Calculated properties

Formula  System  Method  Remark  Result
the reaction Rh(acac)(cod)* + O* → Rh(cyclo[CH2CH2CHCHCH2CHCHCH])(acac)* + OH* on Rh(211)  acac: acetylacetonate, cod: 1,5-cyclooctadiene  harmonic transition-state theory on RPBE//rev-vdW-DF2  further bonds break past the saddle  log₁₀(k1/s⁻¹), forward step, per site with θ = 1 for each adsorbed reactant, T = 200 °C -1.1; log₁₀(k1/s⁻¹), forward step, per site with θ = 1 for each adsorbed reactant, T = 300 °C 1.4; log₁₀(k1/s⁻¹), forward step, per site with θ = 1 for each adsorbed reactant, T = 400 °C 3.1; log10 kb (s⁻¹ per site, unit coverages) at 300 °C -11.1
reaction Ru(Cp)* + H* → Ru* + CpH* on Ru(10-11)  -  harmonic transition-state theory on optB88-vdW//rev-vdW-DF2  the same calculation in rev-vdW-DF2 missed its lab check on barriers; the path may rise further; only an estimate, as no saddle converged  log₁₀(k1/s⁻¹), forward step, per site with θ = 1 for each adsorbed reactant, T = 200 °C -13.3; log₁₀(k1/s⁻¹), forward step, per site with θ = 1 for each adsorbed reactant, T = 300 °C -9.0; log₁₀(k1/s⁻¹), forward step, per site with θ = 1 for each adsorbed reactant, T = 400 °C -5.9; log10 kb (s⁻¹ per site, unit coverages) at 300 °C -2.4
formation of adsorbed 1,3-cyclohexadiene and H* from cyclo[CH2CH2CH2CHCHCH]* on Ir(211)  chd: 1,3-cyclohexadiene  harmonic transition-state theory on rev-vdW-DF2  this method missed its lab check on barriers  200 °C forward rate constant, log10(k/s⁻¹) 9.6; 300 °C forward rate constant, log10(k/s⁻¹) 10.2; 400 °C forward rate constant, log10(k/s⁻¹) 10.6; log10 kb (s⁻¹ per site, unit coverages) at 300 °C 4.2
loss of one H atom from adsorbed HCOOH to the Mo(110) surface, leaving HCOO* and H*, at a bromine precoverage of 5.3 atoms per nm²  supercell area of 1.12 nm²  harmonic transition-state theory on rev-vdW-DF2  this method missed its lab check on clean surfaces' barriers; the layer rearranges into a higher form than its reference, and a lower one may exist  200 °C forward rate constant, log10(k/s⁻¹) 10.4; 300 °C forward rate constant, log10(k/s⁻¹) 11.1; 400 °C forward rate constant, log10(k/s⁻¹) 11.5; log10 kb (s⁻¹ per site, unit coverages) at 300 °C 0.5
decomposition of adsorbed SiI3OC(CH3)(CHC(CH3)(O)) to adsorbed acetylacetonate and adsorbed SiI3 on the ruthenium/silicon-terminated (110) face of RuSi in the CsCl structure  acac: acetylacetonate  harmonic transition-state theory on optB88-vdW//rev-vdW-DF2  the same calculation in rev-vdW-DF2 missed its lab check on barriers; a lower, chelated state may have been missed; it probably has a faster way to split; only an estimate, as no saddle converged  200 °C forward rate constant, log10(k/s⁻¹) 5.2; 300 °C forward rate constant, log10(k/s⁻¹) 6.4; 400 °C forward rate constant, log10(k/s⁻¹) 7.3
decomposition of CH3C* into CH2C* and H* over Si/Ti-terminated TiSi2(131) in the C54 phase (lattice constants ordered a < b < c)  -  harmonic transition-state theory on rev-vdW-DF2  this method missed its lab check on barriers  200 °C forward rate constant, log10(k/s⁻¹) 8.0; 300 °C forward rate constant, log10(k/s⁻¹) 8.9; 400 °C forward rate constant, log10(k/s⁻¹) 9.4; log10 kb (s⁻¹ per site, unit coverages) at 300 °C 9.5